MACE-MPA-0+D3(BJ) (machine-learned potential) run on CdAlSbS (#160) finished: lowest optical phonon at the zone centre (negative if imaginary) = 42.54 cm⁻¹